Simulation summary

cesium pyrosulfate (Cs2S2O7) [Imm2] by DFT-r2SCAN → volumetric mass density 3.27 g/cm3, cohesive energy 4.24 eV atom⁻¹
GeSi2O6 [P4/mmm] by DFT-r2SCAN → volumetric mass density 1.69 g/cm3, formation energy with respect to competing phases 66 meV per atom, cohesive energy 5.92 eV atom⁻¹